Computed values

| formula | symmetry | case | theory | surface energy [J/m²] |
|---|---|---|---|---|
| TiBe | Pm-3m | (310) surface | PBEsol | 2.87 |
| L10 MnGa | P4/mmm | (110) surface | r2SCAN | 1.31 |
| Cd2Ge2As3N(110) slab | No. 5 | - | r2SCAN | 0.69 |
| Ti2NbSi | P42/n | (111) surface | PBEsol | 2.37 |
| Sr3SnS4(001) slab | No. 47 | - | r2SCAN | 0.39 |
| Ag2HgGeSe4(103) slab | No. 121 | - | r2SCAN | 0.30 |
| perovskite manganese titanate(010) slab | - | - | r2SCAN | 1.12 |
| Bi2SiO5 | Cmc21 | (010) surface | r2SCAN | 0.69 |